{"compound": "NbRhCu4", "space_group": "#216", "system": "vanadium incorporated on the Nb sublattice, on 1 of 4 sublattice sites", "method": "MACE-MPA-0 (machine-learned potential)", "substitution energy [eV]": 0.85}
{"compound": "(001)-oriented K3WS4 surface", "space_group": "#217", "system": "7.6 Å slab", "method": "hybrid DFT (HSE06)", "calculated band gap [eV]": 0.00}